Calculated properties

Formula & Space group & Case & Theory & Remark & Result \\
\hline
Sc5Al3N8 & R-3m & - & r2SCAN+rVV10 & - & hole mass (harmonic mean over directions) 0.447 m_e \\
AgAlTe2 & I-42d, no. 122 & under biaxial strain of +1.6% in the (001) plane & GGA-PBE & - & hole mass (harmonic mean over directions) 0.246 m_e; energy relative to the unstrained cell 2.208 meV/atom; mean in-plane stress, positive in tension 0.696 GPa \\
CaSn3O4 & Cm, no. 8 & under an applied pressure of 2 GPa & GGA-PBEsol & doubtful & hole mass (harmonic mean over directions) 1.058 m_e \\
Cu4ICl3 & P-43m & -3% biaxial strain in the (111) plane, other dimensions held & GLLB-SC & - & hole mass (harmonic mean over directions) 0.711 m_e \\
monoclinic WO3 & P2_1/c, no. 14 & - & GGA-PBE & doubtful: the cell's symmetry or starting geometry may have kept it from a lower structure & hole mass (harmonic mean over directions) 1.650 m_e \\
La4CuAlO8 & C2/m, no. 12 & +2.4% equibiaxial strain in (010), other strain components zero & PBE+U & doubtful & hole mass (harmonic mean over directions) 1.894 m_e \\
MgNiO2 & C2/m & - & r2SCAN+rVV10 & not the ground state & hole mass (harmonic mean over directions) 1.850 m_e; largest spin moment on one atom 1.658 μB \\
ZnGeTi2O6 & R3, no. 146 & under biaxial strain of -1% in the (0001) plane & r²SCAN & - & hole mass (harmonic mean over directions) 4.062 m_e; energy relative to the unstrained cell 1.375 meV/atom; mean in-plane stress, positive in tension -2.030 GPa \\
spinel Y2CdS4 & Fd-3m, no. 227 & +1% equibiaxial strain in (001), other strain components zero & r2SCAN+D3(BJ) & - & hole mass (harmonic mean over directions) 0.681 m_e \\
HfTiO4 & P-4m2, no. 115 & under an applied pressure of 3 GPa & TPSS & doubtful & hole mass (harmonic mean over directions) 1.187 m_e \\
zircon-type LuVO4 & - & - & r²SCAN & - & hole mass (harmonic mean over directions) 6.675 m_e \\
Al4PAs3 & Pmm2, no. 25 & - & RPBE & doubtful & hole mass (harmonic mean over directions) 0.261 m_e \\
GeSn2S3Se3 & Cm & on the lattice of ZrSn2S3Se3 & optB88-vdW & - & hole mass (harmonic mean over directions) 0.731 m_e \\
HfSiC2 & P63mc & - & GGA-PBE & - & hole mass (harmonic mean over directions) 0.429 m_e \\
ZnSnGe2O4 & I4mm, no. 107 & - & LDA & - & hole mass (harmonic mean over directions) 0.838 m_e; shear modulus (Hill average) 28.30 GPa; Young's modulus (Hill average) 75.57 GPa; elastic constant C11 121.7 GPa; elastic constant C12 117.9 GPa \\
cubic perovskite CaSnO3 & - & under an applied pressure of 1.5 GPa & RPBE & doubtful & hole mass (harmonic mean over directions) 1.042 m_e \\
Zn4S2SeTe & Pmm2, no. 25 & - & GGA-PBEsol & doubtful & hole mass (harmonic mean over directions) 0.269 m_e \\
HfZrTi2O8 & C222, no. 21 & -1.5% [010] uniaxial strain & mBJ & doubtful & hole mass (harmonic mean over directions) 2.977 m_e \\
In6Ga2Se5S3 & Pm, no. 6 & under biaxial strain of -0.8% in the (001) plane & LDA & - & hole mass (harmonic mean over directions) 0.188 m_e; energy relative to the unstrained cell 0.979 meV/atom; mean in-plane stress, positive in tension -0.757 GPa \\
Ge3SiO8 & C2/m, no. 12 & -1% [001] uniaxial strain & r²SCAN & - & hole mass (harmonic mean over directions) 1.295 m_e; energy relative to the unstrained cell 0.632 meV/atom; uniaxial stress, positive in tension -2.468 GPa \\
HfWO5 & Pmc2_1, no. 26 & - & LAK & doubtful & hole mass (harmonic mean over directions) 5.091 m_e \\
CuAlTi2O6 & R3, no. 146 & - & AM05+U & doubtful & hole mass (harmonic mean over directions) 3.450 m_e \\
InGaZnO4 & R3m, no. 160 & under biaxial strain of +1.5% in the (0001) plane & GGA-PBE & doubtful & hole mass (harmonic mean over directions) 1.002 m_e \\
LaBiAl2O6 & P4_2/mcm, no. 132 & under an applied pressure of 4 GPa & r²SCAN & - & hole mass (harmonic mean over directions) 0.894 m_e \\